Simulation summary

At the rev-vdW-DF2 level, CH3CH2OH adsorbed on Rh(111) precovered with 6.0 Cl per nm² (1.01 nm² cell) shows a shortest adsorbate-to-substrate O–Rh bond distance of 2.20 Å, an adsorbate C–H bond length of 1.10 Å, a d(C–C) in the adsorbate of 1.51 Å, an adsorbate C–O bond length of 1.46 Å and an adsorbate O–H bond length of 0.98 Å.